Computed values

Calculations on gaseous Sn(CH2Ph)Cl3⁻ (doublet, anion of: (benzyl)trichlorotin) with ωB97X-D3(BJ) yield a maximum Cl-Sn-Cl angle of 155 degrees.

With ωB97X-D3(BJ), we obtain for gaseous Sn(nBu)Cl3⁻ (doublet, anion of: butyltrichlorotin) a maximum Cl-Sn-Cl angle of 152 degrees.